Task: estimate the ωB97X-D3(BJ) result for gaseous ClO⁻ (singlet, anion of: chlorine monoxide).
Answer: d(O–Cl) 1.668 Å